Simulation summary

crystal & space group & case & theory & remark & result \\
\hline
Na$_2$ZnO$_2$ & P2$_1$/c & - & DFT (r2SCAN) & - & mean onsite force constant of the sodium atoms 61 N/m; mean onsite force constant of the zinc atoms 186 N/m; mean onsite force constant of the oxygen atoms 144 N/m \\
Ba$_3$Ge$_2$N$_2$ & P2$_1$/m & - & r2SCAN+rVV10 & - & distance between the nearest germanium and nitrogen atoms 1.88 angstrom; shortest Ge–Ge bond length 2.48 angstrom; distance between the nearest barium and nitrogen atoms 2.65 angstrom \\
GdTa7O19 & P-6c2 & - & DFT (r2SCAN) & - & average linear coefficient of thermal expansion (CTE) at 1000 K 7.4 ppm/°C; average linear coefficient of thermal expansion (CTE) at 1300 K 7.4 ppm/°C \\
Sr$_2$Zn$_2$O$_2$SeS & P3m1 & at 300 K & DFT (r2SCAN) & - & median mean free path Λ of thermal energy carriers 22 nm; median speed of heat-carrying phonons 2.3 km/s; τ$_{median}$ of heat-conducting phonons 8.9 ps \\
IrNb$_3$(PO$_4$)$_6$ & R3 & - & DFT (r2SCAN) & - & optical permittivity ε$_{opt}$ 3.86; ionic part of the relative permittivity 7.13; optical index n 1.97; refractive index anisotropy (Δn) 0.033; sub-bandgap reflectance 0.106; electronic dipole polarizability 55.4 Å³ per formula unit \\
bismuth aluminum selenide BiAl2Se4 & #126 & - & r2SCAN+SOC & - & intrinsic electrical conductivity in the a direction divided by the relaxation time at 900 K 0.00014 ×10¹⁸ per Ω m s; σ$_c$/τ (undoped, 900 K) 9.8e-05 ×10¹⁸ per Ω m s \\
TiAuIn & F-43m & at 600 K & DFT (r2SCAN) & - & wavenumber below which vibrational modes carry 50% of the heat current 40 cm^-1; wavenumber below which vibrational modes carry 90% of the heat current 94 cm^-1 \\
Er2Cu2O5 & Pna21 & - & r2SCAN and HSE06 & - & k²_max (thickness-shear mode) 0.0 %; maximum e$_{31}$,f of a clamped film 0.12 C m⁻²; highest piezoelectric harvester figure of merit 0.13 GPa \\
CdGa4As4S & R3m & holes & r2SCAN+SOC & The undoped crystal's own electrons and holes change the coefficient by 10 μV/K or more up to 10¹⁸ per cm³ at 900 K, and the second set's often at heavier doping and lower temperature too. Those values hang on the gap, and on giving electrons and holes the same relaxation time. r2SCAN usually makes a gap too narrow. HSE06 gives these bands a gap of 1.17 eV & absolute Seebeck coefficient S(T = 900 K) at doping level N = 1e+18 cm⁻³ 493 μV/K; absolute Seebeck coefficient S(T = 900 K) at doping level N = 1e+19 cm⁻³ 373 μV/K; absolute Seebeck coefficient S(T = 900 K) at doping level N = 1e+20 cm⁻³ 203 μV/K; absolute Seebeck coefficient S(T = 900 K) at doping level N = 1e+21 cm⁻³ 90 μV/K \\
RbNaO & P4/nmm & at 300 K & DFT (r2SCAN) & - & phonon thermal conductivity in the a direction inside one 100 nm grain 2.2 W/mK; intragrain lattice thermal conductivity along b for a grain size of 100 nm 2.2 W/mK; lattice thermal conductivity along the c axis within a single 100 nm grain 0.93 W/mK \\
Y2TiMoO8 & I-4 & electrons & r2SCAN+SOC & - & absolute Seebeck coefficient S(T = 600 K) at doping level N = 1e+18 cm⁻³ -764 μV/K; absolute Seebeck coefficient S(T = 600 K) at doping level N = 1e+19 cm⁻³ -566 μV/K; absolute Seebeck coefficient S(T = 600 K) at doping level N = 1e+20 cm⁻³ -368 μV/K; absolute Seebeck coefficient S(T = 600 K) at doping level N = 1e+21 cm⁻³ -172 μV/K \\
Cu$_2$InAlTe$_4$ & I$\bar{4}$ & - & r2SCAN+rVV10 and r2SCAN & signs depend on the cell's orientation & e$_{14}$ 0.01 C m⁻²; e$_{15}$ 0.01 C m⁻²; e$_{31}$ -0.01 C m⁻²; e$_{36}$ 0.05 C m⁻² \\